r²SCAN-D4 on a saddle from the learned potential OrbMol-v2 gives the ligand-exchange pathway from Rh(CH3)3F3 + Al(CH3)3 to Rh(CH3)4F2 + Al(CH3)2F in the gas phase (remark: not checked against measurements; DFT didn't confirm this saddle; a species has a lower, rearranged form) a transition-state electronic energy relative to the separated reactants (doublet path, step 1 of 2) of -191.6 kJ/mol and a transition-state electronic energy relative to the separated reactants (doublet path, step 2 of 2) of -286.2 kJ/mol.

HSE06 on r²SCAN+rVV10 geometries gives ZrO2 with the monoclinic P21/c structure, La acceptors on 6.25% of the cation sublattice, O-site vacancies (1.56%) providing charge compensation (-1% biaxial strain relative to the polar phase's (001) plane, lowest-energy orientation for this phase, one Zr30La2O63 SQS cell) (remark: not checked against measurements) an energy relative to the polar orthorhombic Pca2_1 film of -23.2 meV per formula unit.

r²SCAN on r²SCAN+rVV10 geometries gives an N atom (in C8H26N4Zr; bonded to H, 2 C and Zr; donating an H bond to O; one of 2 alike) of reacted Zr(NMe2)4 (turned into C8H26N4Zr (with H2 from the slab, on O)) on hydroxylated monoclinic HfO2(-111) slab carrying 2.3 terminal OH groups, 2.3 bridging OH groups and 2.3 H2O molecules per square nanometer of surface (surface coverage 0.76 nm⁻²) (remark: other products may be lower) a ground-state QTAIM charge of N of -1.26 e, a Bader charge on core-ionised N, counting the hole's positive charge of -1.22 e and an extra electrons in the adsorbate's Bader volumes with the core hole relative to the ground state (overestimate of charge transfer) of 0.13.

DFT-r2SCAN predicts that S substituting for Ru at the coincidence interface of RuAl(110) with O-terminated α-quartz SiO2(0001) (substituting for Ru 2.5 Å from the interface plane, one solute atom per 1.26 nm², matched at 10:6 surface cells, rotated by 0°, SiO2 strained by 1.1% and -1%) (remark: not checked against measurements; an idealized interface, with no sites tried inside the SiO2; the partner has distorted; may not be fully relaxed; the host has moments that may be an artifact; the interface was relaxed in a higher electronic state) has a bulk-to-segregation-site energy difference for the solute, substitutional in bulk RuAl as reference (negative = exothermic segregation) of -2.73 eV.

r²SCAN+rVV10 gives the reaction N2H4 → NH2* + NH2* (dissociative adsorption) on bare Cu(111) facet (surface supercell of 0.88 nm²) (remark: this method missed its lab check on barriers) an activation energy with respect to the adsorbed reactant of 0.88 eV, a transition-state energy relative to the separated reactants of -0.11 eV, an energy barrier of the reverse step of 2.00 eV and an overall reaction barrier, maximum energy rise from any state to a subsequent state of 0.88 eV.

rev-vdW-DF2 predicts that N2H4 on Rh(111) with 1.3 hfac nm⁻² preadsorbed (1.57 nm² cell, hfac: hexafluoroacetylacetonate) (remark: this method missed its lab check on clean surfaces) has an E_ad (negative = bound) of -2.16 eV.

DFT-PBEsol gives a single Pt adatom on monolayer WS2 under 3% of biaxial tension (remark: the same calculation in r2SCAN+rVV10 missed its lab check on barriers) a surface migration energy by the hopping mechanism, easiest direction of 0.872 eV.

RPBE//rev-vdW-DF2 gives the reaction Co(iPr-amd)2* → Co(CH3CH(CH2)NC(CH3)NCH(CH3)CH3)(iPr-amd)* + H* on Co/Si-terminated CoSi(100) precovered with 14.1 Si per nm² (1.56 nm² cell, iPr-amd: N,N'-diisopropylacetamidinate) (remark: the surface itself rearranges; the clean surface was searched harder than the layer; DFT didn't follow the whole path; may be bound too weakly, as this method favours another spin; it binds differently on the clean surface) a transition-state energy relative to that on the clean surface, both referenced to the gas phase of 2.51 eV.